Formula & Symmetry & Functional & K$_{0}$ [GPa] \\
\hline
CsTaMo3Se6S2 & P-6m2 & r2SCAN+rVV10 & 34 \\